Computed values

Task: estimate the HSE06 ΔSCF on r2SCAN+rVV10 geometries result for a surface In atom (bonded to 5 O; 1.3 Å below the adsorbate-free surface's top heavy atom) beside the adsorbed product of the step O-H* + ZrCp(NMe2)3 → O-Zr(C5H5)(NMe2)2* + HNMe2 on hydroxylated bixbyite In2O3(111) surface with 3.4 bridging OH groups per nm² (coverage 0.56 × 10¹⁴ cm⁻²) (remark: its lab check passed, but had no case like this; its calibration, in a metal, may not carry over; the product may have lower forms).
Answer: core-level In 3d5/2 binding energy (from the vacuum level of the adsorbate-free surface, calibrated to one measured line) 448.46 eV

Q: What does r2SCAN ΔSCF on r2SCAN+rVV10 geometries give for a surface In atom (bonded to 3 P, and to N of the adsorbate; 0.2 Å below the adsorbate-free surface's top heavy atom; one of 2 alike) beside reacted Sn(NMe2)4 (split into C6H18N3Sn (on In) and C2H6N (on P)) on bare InP(110) (coverage 0.68 per nm²) (remark: its lab check passed, but had no case like this; its calibration, in a metal, may not carry over; other products may be lower)?
A: The core-level In 3d5/2 binding energy (from the vacuum level of the adsorbate-free surface, calibrated to one measured line) is 449.20 eV.